DFT results

An O atom (bonded to 1 In, 1 Ga and 1 Zn at 1.82 to 2.06 Å) in a-InGaZnO$_{4}$ (cooling rate 3 K/ps) (quenched sample no. 2, free of defects) was studied in r²SCAN with semicore states (remark: such values missed their lab check; a learned potential made the glass), where its ¹⁷O QCC (C_Q) equals 3.69 MHz.